the reaction H2* + F* → HF* + H* on Mo(110) precovered with 10.7 F per nm², 1.12 nm² cell; rev-vdW-DF2 (remark: not checked against measurements; an adsorbed state may be short-lived; the layer rearranges into a higher form than its reference, and a lower one may exist; the layer has a lower arrangement that the search missed); reaction energy (each species adsorbed separately) 0.32 eV
a Si dangling bond (backed by two Si and one O) near the interface of HfO2/SiO2 on Si(001), 0.5 Å into the Si from interface 4, the lower (001) face of Si against SiO2, total charge 0, reaction: Si-H + H2S → Si-SH + H2; HISS (remark: one path at one site in one model; the products have a lower arrangement; not checked against measurements); energy of the final state relative to the neutral passivated site alone and H2S in the gas 0.24 eV